lead strontium ruthenium oxide PbSrRu2O6 in Fm-3m
functional: DFT (PBEsol)
magnetization M: 0.34 μ_B/atom